Ni₃O₂₀Ta₇ in P2/c | r2SCAN meta-GGA (remark: the magnetic order is undecided) | total magnetic moment per atom: 0.0 Bohr magnetons per atom